Simulation summary

Formula  Functional  Density [g/cm³]  E_hull (compound itself excluded from the hull) [meV atom⁻¹]  expt.
β-FeLiO₂  r²SCAN+U  4.37  13  FeLiO2 (cubic, Fm-3m): density = 4.368 g/cm³ (single crystal)